Simulation summary

formula	space group	theory	remark	alloy formation enthalpy from the Cm parent compounds In₂GaAs₃ and Al₂GaAs₃ [meV per atom]
Ga₂InAl₃As₆	P1	r²SCAN	doubtful: it includes the strain energy of another functional's geometry	3.576